Task: estimate the transition-state theory on r2SCAN+rVV10 result for the reaction O-[C3H9Si]* + Hf(OiPr)4 → O-Hf(OiPr)3* + [C3H9Si]OiPr (Hf(OiPr)4 = tetraisopropoxohafnium) at a full inhibitor layer of (dimethylamino)trimethylsilane (bound by SiMe3(NMe2) + H* → SiC3H9* + C2H7N; 2.8 per nm²) on a-SiO2 (4.1 OH/nm²) (A = 1.45 nm², P = 10 Pa) (remark: not checked against measurements; an unconfirmed saddle; one patch of a glass that a learned potential made; the slab has a lower form; with estimated vibrations).
Answer: log10 of the pre-exponential factor for the reaction from the adsorbed state in s⁻¹ at 250 °C 9.6 and log10 of the surface reaction rate constant relative to the adsorbed state, k in s⁻¹, T = 250 °C -10.2

Q: What does transition-state theory on r2SCAN+rVV10 give for the reaction [C6H4N3]* + HfCp(NMe2)3 → NMe2* + [C6H4N3]Hf(C5H5)(NMe2)2* (HfCp(NMe2)3 = (cyclopentadienyl)tris(dimethylamido)hafnium) at a full inhibitor layer of benzotriazole (bound by benzotriazole → C6H4N3* + ½ H2; 4.7 per nm²), less one molecule per cell, on bare Cu(111) (1.48 nm² cell, gas at 10 Pa) (remark: not checked against measurements; a higher saddle may lie on the way; a surface atom is drawn up, over an unknown barrier; from a constrained structure, not a true saddle; with estimated vibrations)?
A: The log10 of the pre-exponential factor for the reaction from the adsorbed state in s⁻¹ at 250 °C is 12.7 and the log10 of the surface reaction rate constant relative to the adsorbed state, k in s⁻¹, T = 250 °C is -10.7.

Q: What does transition-state theory on r2SCAN+rVV10 give for the reaction SiHCl3 → SiHCl2* + Cl* on a-Al2O3 (7.2 OH/nm²) (A = 1.11 nm², P = 10 Pa) (remark: this method missed its lab check on sticking probabilities; includes a surface proton's move; one patch of a glass that a learned potential made; other bonds change too; the slab has a lower form; with estimated vibrations)?
A: The log10 of the pre-exponential factor for the reaction from the adsorbed state in s⁻¹ at 250 °C is 12.9 and the log10 of the surface reaction rate constant relative to the adsorbed state, k in s⁻¹, T = 250 °C is 11.2.

Task: estimate the transition-state theory on r2SCAN+rVV10 result for the reaction MeSH → CH3S* + H* (by C-H scission; MeSH = methanethiol) on clean (0001) facet of Ru (A = 1.01 nm², P = 10 Pa) (remark: this method missed its lab check on sticking probabilities; with estimated vibrations).
Answer: log10 of the pre-exponential factor for the reaction from the adsorbed state in s⁻¹ at 250 °C 12.5 and log10 of the surface reaction rate constant relative to the adsorbed state, k in s⁻¹, T = 250 °C 7.7

Task: estimate the transition-state theory on r2SCAN+rVV10 result for the reaction Mo(cht)(CO)3 → Mo(cht)(CO)2* + CO* (Mo(cht)(CO)3 = tricarbonyl(cycloheptatriene)molybdenum) at a full inhibitor layer of butylphosphonic acid (bound by BuPO3H2 → PC4H10O3* + ½ H2; 5.9 per nm²), less one molecule per cell, on bare Mo(110) (1.54 nm² cell, gas at 10 Pa) (remark: not checked against measurements; from a constrained structure, not a true saddle; the inhibitors move aside, over an unknown barrier; the reference layer relaxed to a lower form; with estimated vibrations).
Answer: log10 of the pre-exponential factor for the reaction from the adsorbed state in s⁻¹ at 250 °C 9.7 and log10 of the surface reaction rate constant relative to the adsorbed state, k in s⁻¹, T = 250 °C -64.7

Q: What does transition-state theory on r2SCAN+rVV10 give for the reaction WCl5 → WCl4* + Cl* at a full inhibitor layer of butanethiol (bound by BuSH → C4H9S* + ½ H2; 5.6 per nm²) on pristine (100) surface of TiN (A = 1.78 nm², P = 10 Pa) (remark: not checked against measurements; from a constrained structure, not a true saddle; the inhibitors move aside, over an unknown barrier; the reference layer relaxed to a lower form; the top may be a constrained point on the way into the layer; with estimated vibrations)?
A: The log10 of the pre-exponential factor for the reaction from the adsorbed state in s⁻¹ at 400 °C is 11.8 and the log10 of the surface reaction rate constant relative to the adsorbed state, k in s⁻¹, T = 400 °C is -7.6.

Task: estimate the transition-state theory on r2SCAN+rVV10 result for the reaction Si-H* + SiMe3(NMe2) → Si-SiMe3* + HNMe2 (SiMe3(NMe2) = (dimethylamino)trimethylsilane) on β-Si3N4(0001) with 6.0 Si-H and 6.0 NH per nm² (1.50 nm² cell, gas at 10 Pa) (remark: this method missed its lab check on sticking probabilities; with estimated vibrations).
Answer: log10 of the pre-exponential factor for the reaction from the adsorbed state in s⁻¹ at 250 °C 8.7 and log10 of the surface reaction rate constant relative to the adsorbed state, k in s⁻¹, T = 250 °C -15.0

Task: estimate the transition-state theory on r2SCAN+rVV10 result for the reaction [C5H7O2]* + Hf(NMe2)4 → NMe2* + [C5H7O2]Hf(NMe2)3* (Hf(NMe2)4 = tetrakis(dimethylamido)hafnium) at a full inhibitor layer of acetylacetone (enol) (bound by Hacac + OH* → C5H7O2* + H2O; 3.3 per nm²), less one molecule per cell, on a-HfO2 (6.7 OH/nm²) (A = 1.19 nm², P = 10 Pa) (remark: not checked against measurements; from a constrained structure, not a true saddle; one patch of a glass that a learned potential made; the constraint may raise the top; with estimated vibrations).
Answer: log10 of the pre-exponential factor for the reaction from the adsorbed state in s⁻¹ at 250 °C 8.8 and log10 of the surface reaction rate constant relative to the adsorbed state, k in s⁻¹, T = 250 °C -8.8

Task: estimate the transition-state theory on r2SCAN+rVV10 result for the reaction TaCl5 → TaCl4* + Cl* at a full inhibitor layer of butanethiol (bound by BuSH → C4H9* + S* + ½ H2; 2.7 per nm²) on bare W(110) (1.48 nm² cell, gas at 10 Pa) (remark: not checked against measurements; from a constrained structure, not a true saddle; the inhibitors move aside, over an unknown barrier; the top may be a constrained point on the way into the layer; with estimated vibrations).
Answer: log10 of the pre-exponential factor for the reaction from the adsorbed state in s⁻¹ at 400 °C 12.2 and log10 of the surface reaction rate constant relative to the adsorbed state, k in s⁻¹, T = 400 °C 9.2